compound, symmetry, system, method, remark, result
PtNiF2, R-3m, +3.6% biaxial strain in the (0001) plane, DFT-LDA, -, density of states N(E) averaged over approximately E_F ± 0.2 eV 1.012 states/eV per atom; mean carrier speed at the Fermi energy 2.048 10⁵ m/s; spin polarization ratio near the Fermi energy 11.76 %; max. atomic spin moment m_s 1.579 Bohr magnetons
LaCuGa3, I4mm, uniaxial strain ε = +2% along [110], WC, -, "density of states N(E) averaged over approximately E_F ± 0.2 eV 0.336 states/eV per atom; elastic strain energy 2.464 meV atom⁻¹; uniaxial stress (+ tensile, − compressive) 2.059 GPa"
Nb4Ta3Mo2, P-3m1, at 6 GPa, DFT (PBEsol), doubtful, density of states N(E) averaged over approximately E_F ± 0.2 eV 0.944 states/eV per atom
Zr4C2AsO, R-3m, -, r2SCAN meta-GGA, -, density of states N(E) averaged over approximately E_F ± 0.2 eV 0.355 states/eV per atom
WCoRu3, Cm, +1% uniaxial strain along [001], vdW-DF, -, density of states N(E) averaged over approximately E_F ± 0.2 eV 1.012 states/eV per atom
Pb4PBiS, I4mm, at 1 GPa, MS0, doubtful, density of states N(E) averaged over approximately E_F ± 0.2 eV 0.131 states/eV per atom
Re6IrCo, P4/mmm, -, DFT (PBEsol), -, density of states N(E) averaged over approximately E_F ± 0.2 eV 0.789 states/eV per atom
platinum (Pt), R-3m, -, WC, -, density of states N(E) averaged over approximately E_F ± 0.2 eV 1.848 states/eV per atom; mean carrier speed at the Fermi energy 3.526 10⁵ m/s